Simulation summary

Task: estimate the r2SCAN+rVV10 result for one tungsten atom on a suspended hexagonal BN single layer containing a double vacancy (adatom at its adsorption site, supercell with 70 sheet atoms).
Answer: energy of the highest occupied state referenced to the atom-side vacuum level -4.25 eV and LUMO energy referenced to vacuum at the atom-bearing face -3.10 eV

Q: What does r2SCAN+rVV10 give for isolated Mo atom on substrate-free single-layer h-BN with a 21.8° misorientation tilt boundary of pentagons and heptagons having homonuclear B-B bonds (at its adsorption site for approach from above, sheet supercell of 96 atoms) (remark: the cell has a second, opposite boundary)?
A: The energy of the highest occupied state referenced to the atom-side vacuum level is -4.32 eV and the LUMO energy referenced to vacuum at the atom-bearing face is -2.49 eV.

Task: estimate the HSE06+rVV10 on r2SCAN+rVV10 geometries result for one Pd atom on free-standing pristine monolayer h-BN, at 4% biaxial tension (adatom at its adsorption site, supercell with 72 sheet atoms).
Answer: energy of the highest occupied state referenced to the atom-side vacuum level -5.49 eV and LUMO energy referenced to vacuum at the atom-bearing face -2.22 eV

Task: estimate the r2SCAN+rVV10 result for one Ir atom on free-standing monolayer h-BN with a four-atom hole (one N and its three neighbours) whose 6 rim atoms each carry one H (where it lands, in a periodic sheet of 74 atoms).
Answer: energy of the highest occupied state referenced to the atom-side vacuum level -5.02 eV and LUMO energy referenced to vacuum at the atom-bearing face -3.71 eV

Q: What does r2SCAN+rVV10 give for one Au atom on free-standing monolayer 1H-MoTe2 with one Mo vacancy (where it lands, in a periodic sheet of 62 atoms)?
A: The energy of the highest occupied state referenced to the atom-side vacuum level is -4.81 eV and the LUMO energy referenced to vacuum at the atom-bearing face is -4.38 eV.

Task: estimate the HSE06+rVV10 on r2SCAN+rVV10 geometries result for one Sr atom on unsupported monolayer h-BN with one missing B atom (adatom at its adsorption site, supercell with 71 sheet atoms).
Answer: energy of the highest occupied state referenced to the atom-side vacuum level -4.65 eV and LUMO energy referenced to vacuum at the atom-bearing face -3.34 eV

Q: What does r2SCAN+rVV10 give for single Pb atom on freestanding pristine hexagonal bilayer SiO2 (adatom at its adsorption site, supercell with 84 sheet atoms)?
A: The energy of the highest occupied state referenced to the atom-side vacuum level is -3.97 eV and the LUMO energy referenced to vacuum at the atom-bearing face is -2.99 eV.

Q: What does r2SCAN+rVV10 give for one Sn adatom on free-standing monolayer 1H-MoS2 with three vacant S columns around one ring (adatom at its adsorption site, supercell with 75 sheet atoms)?
A: The energy of the highest occupied state referenced to the atom-side vacuum level is -5.85 eV and the LUMO energy referenced to vacuum at the atom-bearing face is -4.91 eV.

Task: estimate the HSE06+rVV10 on r2SCAN+rVV10 geometries result for one Sb atom on free-standing monolayer 1H-MoSe2 with one Mo vacancy (where it lands, in a periodic sheet of 80 atoms).
Answer: energy of the highest occupied state referenced to the atom-side vacuum level -5.28 eV and LUMO energy referenced to vacuum at the atom-bearing face -4.44 eV

Task: estimate the HSE06+rVV10 on r2SCAN+rVV10 geometries result for single copper adatom on suspended monolayer GaSe without defects (adatom at its adsorption site, supercell with 64 sheet atoms).
Answer: energy of the highest occupied state referenced to the atom-side vacuum level -4.10 eV and LUMO energy referenced to vacuum at the atom-bearing face -3.61 eV

Task: estimate the r2SCAN+rVV10 result for free-standing pristine monolayer 1H-MoS2.
Answer: ε_HOMO relative to E_vac -6.17 eV and E_LUMO − E_vac -4.39 eV

Q: What does r2SCAN+rVV10 give for one Zn atom on free-standing monolayer GaSe with one Se vacancy in the upper face (where it lands from above, in a periodic sheet of 63 atoms)?
A: The energy of the highest occupied state referenced to the atom-side vacuum level is -5.66 eV and the LUMO energy referenced to vacuum at the atom-bearing face is -4.01 eV.

Q: What does r2SCAN+rVV10 give for one Ag atom on a freestanding ML h-BN membrane with a tetra-vacancy (B site and its three nearest-neighbour sites empty) (adatom at its adsorption site, supercell with 68 sheet atoms)?
A: The energy of the highest occupied state referenced to the atom-side vacuum level is -3.61 eV and the LUMO energy referenced to vacuum at the atom-bearing face is -2.66 eV.

Q: What does r2SCAN+rVV10 give for single Ni atom on freestanding monolayer 1H-WS2 with an O_S substitutional defect in the upper face (at its adsorption site for approach from above, sheet supercell of 81 atoms)?
A: The energy of the highest occupied state referenced to the atom-side vacuum level is -5.26 eV and the LUMO energy referenced to vacuum at the atom-bearing face is -3.87 eV.

Task: estimate the HSE06+rVV10 on r2SCAN+rVV10 geometries result for one iridium atom on free-standing monolayer 1H-WS2 with one tungsten vacancy (adatom at its adsorption site, supercell with 80 sheet atoms).
Answer: energy of the highest occupied state referenced to the atom-side vacuum level -5.60 eV and LUMO energy referenced to vacuum at the atom-bearing face -4.58 eV

Task: estimate the HSE06+rVV10 on r2SCAN+rVV10 geometries result for one Pt atom on free-standing monolayer 1T-PtSe2 with one Pt vacancy (where it lands from above, in a periodic sheet of 47 atoms).
Answer: energy of the highest occupied state referenced to the atom-side vacuum level -5.39 eV and LUMO energy referenced to vacuum at the atom-bearing face -4.56 eV

Task: estimate the r2SCAN+rVV10 result for 1T-PtSe2 monolayer, free-standing, with one top-side Se point vacancy and one Ni atom (at its adsorption site for approach from above, sheet supercell of 47 atoms).
Answer: energy of the highest occupied state referenced to the atom-side vacuum level -5.85 eV and LUMO energy referenced to vacuum at the atom-bearing face -4.41 eV

Q: What does r2SCAN+rVV10 give for one Y atom on a freestanding ML h-BN membrane with a tetra-vacancy (B site and its three nearest-neighbour sites empty) (adatom at its adsorption site, supercell with 68 sheet atoms)?
A: The energy of the highest occupied state referenced to the atom-side vacuum level is -3.23 eV and the LUMO energy referenced to vacuum at the atom-bearing face is -2.42 eV.

Task: estimate the r2SCAN+rVV10 result for isolated Al atom on a suspended pristine 1H-MoTe2 monolayer (adatom at its adsorption site, supercell with 63 sheet atoms).
Answer: energy of the highest occupied state referenced to the atom-side vacuum level -4.20 eV and LUMO energy referenced to vacuum at the atom-bearing face -3.81 eV

Task: estimate the HSE06+rVV10 on r2SCAN+rVV10 geometries result for single Co atom on freestanding 1T-HfSe2 monolayer with two Se vacancies at nearest sites on opposite faces (adatom at its adsorption site, supercell with 46 sheet atoms) (remark: the spin state depends on the k-mesh).
Answer: energy of the highest occupied state referenced to the atom-side vacuum level -5.06 eV and LUMO energy referenced to vacuum at the atom-bearing face -4.72 eV

Q: What does r2SCAN+rVV10 give for one Hf atom on unsupported monolayer h-BN with one missing N atom (at its adsorption site for approach from above, sheet supercell of 71 atoms)?
A: The energy of the highest occupied state referenced to the atom-side vacuum level is -4.05 eV and the LUMO energy referenced to vacuum at the atom-bearing face is -2.92 eV.

Q: What does HSE06+rVV10 on r2SCAN+rVV10 geometries give for 1T-SnS2 monolayer, free-standing, with one top-side S point vacancy and one Fe atom (at its adsorption site for approach from above, sheet supercell of 47 atoms)?
A: The energy of the highest occupied state referenced to the atom-side vacuum level is -5.96 eV and the LUMO energy referenced to vacuum at the atom-bearing face is -5.16 eV.

Task: estimate the HSE06+rVV10 on r2SCAN+rVV10 geometries result for lone K adatom on a suspended 1H-MoS2 sheet, one layer thick, with a 21.8° tilt boundary of pentagons and heptagons with Mo-Mo bonds (adatom at its adsorption site, supercell with 120 sheet atoms) (remark: the cell has a second, opposite boundary).
Answer: energy of the highest occupied state referenced to the atom-side vacuum level -5.29 eV and LUMO energy referenced to vacuum at the atom-bearing face -4.61 eV

Task: estimate the r2SCAN+rVV10 result for one In atom on suspended single-layer 1H-MoS2 with two vertically aligned S vacancies, one per face (adatom at its adsorption site, supercell with 79 sheet atoms).
Answer: energy of the highest occupied state referenced to the atom-side vacuum level -5.18 eV and LUMO energy referenced to vacuum at the atom-bearing face -4.60 eV